{"formula": "CoNi₅S₈", "sg": "F-43m, #216", "xc": "GGA-PBEsol", "density of states within about 0.4 eV of the Fermi energy [states/eV per atom]": 0.570}
{"formula": "LaZnSi", "sg": "P63/mmc", "xc": "r²SCAN-L", "density of states within about 0.4 eV of the Fermi energy [states/eV per atom]": 0.589}
{"formula": "In₃Sn", "sg": "P4/mmm, #123", "case": "neutral B interstitial defect, 32-atom host supercell", "xc": "LDA", "density of states within about 0.4 eV of the Fermi energy [states/eV per atom]": 0.448}
{"formula": "MnFe15", "sg": "Pm-3m", "case": "neutral Fe vacancy (site 1 of 4), 32-atom cell", "xc": "GGA-PBEsol", "density of states within about 0.4 eV of the Fermi energy [states/eV per atom]": 1.069, "near-EF spin polarization [%]": 30.31, "M_tot per cell [Bohr magnetons]": 61.89, "largest atomic spin magnetic moment [Bohr magnetons]": 2.342}
{"formula": "C₅TaWZr₃", "sg": "Cm, #8", "case": "neutral Ta-on-Zr antisite (site 3 of 3), 30-atom host supercell", "xc": "r²SCAN+SOC", "density of states within about 0.4 eV of the Fermi energy [states/eV per atom]": 0.257}
{"formula": "C₄NbTa₄Ti₃", "sg": "P3m1, #156", "case": "Sc at the Ti position (site 1 of 3), 16.7% Sc substitution", "xc": "mBEEF", "density of states within about 0.4 eV of the Fermi energy [states/eV per atom]": 0.638}
{"formula": "SbScSeTe₂", "sg": "C2/m, #12", "xc": "rVV10", "remark": "doubtful: it relaxed to a cell whose proportions differ from the given one's by over 8%", "density of states within about 0.4 eV of the Fermi energy [states/eV per atom]": 0.223}
{"formula": "Al₆Co₂Cu₃Ni", "sg": "Pm, #6", "xc": "vdW-DF-C09", "density of states within about 0.4 eV of the Fermi energy [states/eV per atom]": 0.379}
{"formula": "monoclinic Nb6C5", "sg": "C2/m", "case": "Pb substituting for Nb (site 2 of 2), 1 in 18", "xc": "r²SCAN+SOC", "density of states within about 0.4 eV of the Fermi energy [states/eV per atom]": 0.347}
{"formula": "Hf₂Se₅Te₃Zr₂", "sg": "P3m1, #156", "xc": "rMS-RPBEl", "density of states within about 0.4 eV of the Fermi energy [states/eV per atom]": 0.227}
{"formula": "CaMgY₂", "sg": "P4mm, #99", "case": "Zr at the Ca position, substituted fraction x = 1/8", "xc": "r²SCAN+SOC", "density of states within about 0.4 eV of the Fermi energy [states/eV per atom]": 1.259}
{"formula": "CSi₇", "sg": "Pm, #6", "xc": "OFR2", "density of states within about 0.4 eV of the Fermi energy [states/eV per atom]": 0.087}
{"formula": "AlB2-type vanadium diboride", "case": "W at the vanadium position, substituted fraction x = 1/8", "xc": "GGA-PBEsol", "density of states within about 0.4 eV of the Fermi energy [states/eV per atom]": 0.391}
{"formula": "BPt₄Sr", "sg": "P6/mmm, #191", "case": "Pd at the Pt position (6-fold site), substituted fraction x = 1/24", "xc": "GGA-PBEsol", "density of states within about 0.4 eV of the Fermi energy [states/eV per atom]": 0.498}
{"formula": "Ti2GaC MAX phase", "sg": "P63/mmc", "case": "N substituting for C, 1 in 8", "xc": "r²SCAN+D3(BJ)-ATM", "density of states within about 0.4 eV of the Fermi energy [states/eV per atom]": 0.347}
{"formula": "AlCr₄Nb₅", "sg": "P4/mmm, #123", "case": "neutral vacancy on the Cr sublattice (site 1 of 2), 40-atom host supercell", "xc": "r²SCAN", "density of states within about 0.4 eV of the Fermi energy [states/eV per atom]": 0.888}